Computed values

r2SCAN shifted to the HSE06 gap predicts that Rb$_3$Ca$_2$H$_4$F$_3$ [Immm] has a RI at 589 nm (along a) of 1.60, a RI at 589 nm (along b) of 1.59 and an index of refraction along c at a wavelength of 589 nm of 1.59.

r2SCAN shifted to the HSE06 gap gives BaAuH$_2$ [P2$_1$/c] a RI at 589 nm (14° from the c axis) of 2.76, a RI at 589 nm (along b) of 2.96 and a refractive index n at 12° from [100] (λ = 589 nm) of 3.10.

r2SCAN+U+rVV10 shifted to the HSE06 gap predicts that CaPbVCl$_6$ [P$\bar{3}$1c] has an ordinary refractive index at 589 nm of 1.93 and an index of refraction along c at a wavelength of 589 nm of 1.91.

r2SCAN+rVV10 shifted to the HSE06 gap predicts that SrCdIn$_2$Cl$_6$ [P4mm] has an ordinary refractive index at 589 nm of 1.92 and an index of refraction along c at a wavelength of 589 nm of 1.89.

r2SCAN+U shifted to the HSE06 gap gives YW$_2$MoO$_8$ [P2/c] a refractive index n at 49° from [100] (λ = 589 nm) of 2.35, a RI at 589 nm (along b) of 2.41 and a RI at 589 nm (23° from the c axis) of 2.64.

r2SCAN+rVV10 shifted to the HSE06 gap gives BaSn$_2$S$_4$ [Pnma] a RI at 589 nm (along a) of 2.57, a RI at 589 nm (along b) of 2.70 and an index of refraction along c at a wavelength of 589 nm of 2.69.

r2SCAN+rVV10 shifted to the HSE06 gap gives Rb$_3$CuBr$_5$ [Ibam] a RI at 589 nm (along a) of 1.59, a RI at 589 nm (along b) of 1.77 and an index of refraction along c at a wavelength of 589 nm of 1.83.

r2SCAN+rVV10 shifted to the HSE06 gap gives KTl2In3Cl6 [C2/m] a RI at 589 nm (44° from the c axis) of 2.22, a RI at 589 nm (along b) of 2.23 and a refractive index n at 25° from [100] (λ = 589 nm) of 2.23.

r2SCAN shifted to the HSE06 gap gives defect stannite zinc gallium selenide [I$\bar{4}$2m] an ordinary refractive index at 589 nm of 2.87 and an index of refraction along c at a wavelength of 589 nm of 2.83.

r2SCAN+U shifted to the HSE06 gap gives TlNiPuF$_6$ [P$\bar{3}$1c] an ordinary refractive index at 589 nm of 1.57 and an index of refraction along c at a wavelength of 589 nm of 1.54.

r2SCAN+U shifted to the HSE06 gap gives SrFe$_2$F$_6$ [C2/m] a RI at 589 nm (3° from the c axis) of 1.48, a RI at 589 nm (along b) of 1.49 and a refractive index at 589 nm for light polarized almost perpendicular to the bc plane of 1.49.

r2SCAN shifted to the HSE06 gap gives Li6AsS5At [P1] a refractive index n for 589 nm light polarised nearly perpendicular to (010) of 2.13, a RI at 589 nm (8° from the c axis) of 2.14 and a refractive index n at 25° from [100] (λ = 589 nm) of 2.15.

r2SCAN+rVV10 shifted to the HSE06 gap gives Rb$_8$Sb$_2$Se [Immm] a RI at 589 nm (along a) of 2.79, a RI at 589 nm (along b) of 2.64 and an index of refraction along c at a wavelength of 589 nm of 2.91.

r2SCAN+rVV10 shifted to the HSE06 gap predicts that KMnBi [P4/nmm] has an ordinary refractive index at 589 nm of 3.89 and an index of refraction along c at a wavelength of 589 nm of 3.56.

r2SCAN+rVV10 shifted to the HSE06 gap predicts that CsGdMgSe$_3$ [Cmcm] has a RI at 589 nm (along a) of 2.35, a RI at 589 nm (along b) of 2.22 and an index of refraction along c at a wavelength of 589 nm of 2.32.

r2SCAN shifted to the HSE06 gap predicts that Rb$_2$Pu$_3$TiO$_{12}$ [R$\bar{3}$m] has an ordinary refractive index at 589 nm of 2.77 and an index of refraction along c at a wavelength of 589 nm of 2.30.

r2SCAN shifted to the HSE06 gap gives Na2In2ZrS6 [C2/m] a refractive index at 589 nm normal to the ab plane of 2.41, a RI at 589 nm (along a) of 2.83 and a RI at 589 nm (along b) of 2.86.

r2SCAN shifted to the HSE06 gap predicts that trigonal Cs₃NdNb₂O₈ [P-3m1, no. 164] has an ordinary refractive index at 589 nm of 1.82 and an index of refraction along c at a wavelength of 589 nm of 1.85.

r2SCAN+U shifted to the HSE06 gap predicts that MgV4O8F4 [P1] has a real part of the refractive index at 589 nm with the electric field 53° off the b axis of 2.02, a real part of the refractive index at 589 nm with the electric field 45° off the b axis of 2.12 and a RI at 589 nm (20° from the c axis) of 2.30.

r2SCAN shifted to the HSE06 gap predicts that ZnAu$_2$F$_8$ [P2$_1$/c] has a RI at 589 nm (along b) of 1.57, a refractive index n at 50° from [100] (λ = 589 nm) of 1.80 and a RI at 589 nm (30° from the c axis) of 1.83.

r2SCAN+rVV10 shifted to the HSE06 gap gives Tl4Y3US8 [R-3m] an ordinary refractive index at 589 nm of 2.40 and an index of refraction along c at a wavelength of 589 nm of 2.58.

r2SCAN+U shifted to the HSE06 gap gives BaVF$_5$ [C2/c] an index of refraction along c at a wavelength of 589 nm of 1.44, a RI at 589 nm (along b) of 1.47 and a refractive index at 589 nm normal to the bc plane of 1.50.

r2SCAN+rVV10 shifted to the HSE06 gap predicts that tetradymite (Bi$_{14}$Te$_{13}$S$_8$) has an ordinary refractive index at 589 nm of 6.31 and an index of refraction along c at a wavelength of 589 nm of 5.59.

r2SCAN shifted to the HSE06 gap gives yttrium oxycyanamide [P$\bar{3}$m1] an ordinary refractive index at 589 nm of 1.86 and an index of refraction along c at a wavelength of 589 nm of 2.20.

r2SCAN+rVV10 shifted to the HSE06 gap predicts that C14H10N2O [P21] has a RI at 589 nm (34° from the c axis) of 2.03, a RI at 589 nm (along b) of 2.03 and a refractive index n at 32° from [100] (λ = 589 nm) of 2.15.

r2SCAN+rVV10 shifted to the HSE06 gap gives CsPbTaO$_4$ [P2$_1$/m] a RI at 589 nm (39° from the c axis) of 1.91, a RI at 589 nm (along b) of 1.97 and a refractive index n at 13° from [100] (λ = 589 nm) of 1.98.

r2SCAN shifted to the HSE06 gap gives diaspore (AlO(OH)) [Pnma] a RI at 589 nm (along a) of 1.68, a RI at 589 nm (along b) of 1.66 and an index of refraction along c at a wavelength of 589 nm of 1.70. In the lab, it shows a refractive index of 1.75 (diaspore, at 589 nm) and a refractive index of 1.71 (diaspore, at 589 nm, mean over polarisations).

r2SCAN shifted to the HSE06 gap+SOC gives CsLiPbBr$_4$ [P2$_1$/m] a RI at 589 nm (along b) of 2.00, a refractive index at 589 nm for light polarized almost perpendicular to the bc plane of 2.05 and a RI at 589 nm (6° from the c axis) of 2.12.

r2SCAN+rVV10 shifted to the HSE06 gap gives Ag2PbHgBr6 [R3] an ordinary refractive index at 589 nm of 2.41 and an index of refraction along c at a wavelength of 589 nm of 2.38.

r2SCAN+rVV10 shifted to the HSE06 gap gives C7H10O6 [P21] a refractive index at 589 nm normal to the ab plane of 1.55, a RI at 589 nm (along b) of 1.60 and a RI at 589 nm (along a) of 1.66.

r2SCAN+rVV10 shifted to the HSE06 gap gives PtI$_2$Cl$_2$ [Cmmm] a RI at 589 nm (along a) of 2.60, a RI at 589 nm (along b) of 3.91 and an index of refraction along c at a wavelength of 589 nm of 4.61.

r2SCAN shifted to the HSE06 gap gives CuGaTeS [Cc] a refractive index n at 45° from [100] (λ = 589 nm) of 3.35, a RI at 589 nm (along b) of 3.42 and a RI at 589 nm (10° from the c axis) of 3.50.